[DFT-PBEsol] Ge3SnO6 (R-3): minimum optical phonon frequency ω_min at the Γ point (imaginary modes negative) = 44.74 1/cm
[DFT-HSE06] wolframite-type ScTaO₄: calculated band gap = 5.79 eV
[PET-OMat-S (machine-learned potential)] Mg2La3Sn (Cmmm): atomic volume = 30.9 Å3/atom
[DFT-PBEsol] hexagonal Y₂S (No. 186): (ρλ)_c = 25.70 10⁻¹⁶ Ω m²
[DFT-HSE06] monoclinic Ga₃Al₂As₃P₂ (No. 8), [001], [010] shear strain component = +0.75%: minimum optical phonon frequency ω_min at the Γ point (imaginary modes negative) = 74.75 1/cm
[DFT-HSE06] V2Pd (Fmmm): ΔEf = -0.21 eV per atom
[DFT-HSE06] monoclinic Ti₆AlIn₂N₃ (No. 12): DOS within ~0.4 eV of EF = 0.343 states/eV per atom, highest zone-center phonon frequency of the computed cell = 619.5 1/cm, E_mix (ref. Ti₂InN and Ti₂AlN, both R-3m) = 3.986 meV atom⁻¹
[DFT-r2SCAN] ScBr3 (Pm-3m): static dielectric constant = 32.4
[DFT-r2SCAN] V2B (I4/mcm): atomic volume = 10.4 Å3/atom
[MACE-MPA-0 (machine-learned potential)] rhombohedral NiB₄ (No. 166), -1% (0001) biaxial strain: minimum optical phonon frequency ω_min at the Γ point (imaginary modes negative) = 208.3 1/cm
[DFT-r2SCAN] Hf2ZrTiO8 (Cmm2), +2.4% biaxial strain in the (001) plane: atomic volume = 12.5 Å3/atom
[PET-MAD-S 1.6 (machine-learned potential)] tetragonal TiNb₃ (No. 129): isotropic shear modulus μ (Hill approximation) = 12.82 GPa, Young's modulus E in the Hill approximation = 37.03 GPa, c11 = 137.0 GPa, c12 = 103.9 GPa, c13 = 96.59 GPa, c33 = 136.2 GPa; vs experiment: Ti0.25Nb0.75 (alloy, Im-3m): Young's modulus 104 GPa (298 K, dynamic impact)
[SG4] B2 CoGa (No. 221), +2% [001] uniaxial strain, lateral dimensions fixed: strain energy per atom = 2.978 meV atom⁻¹, uniaxial tensile stress (negative in compression) = 4.394 GPa
[DFT-r2SCAN] KAgCdSe2 (P2/c): relative permittivity εr (electronic contribution, averaged over directions) = 4.905, direction-averaged n(0) = 2.215
[MACE-MPA-0 (machine-learned potential)] monoclinic In₄As₂NP (No. 8), [001] axis strained uniaxially by +1%: strain energy per atom = 0.533 meV atom⁻¹, uniaxial tensile stress (negative in compression) = 0.699 GPa
[DFT-HSE06] MgHg4Se3Te2 (R3m): ΔEf = -0.48 eV per atom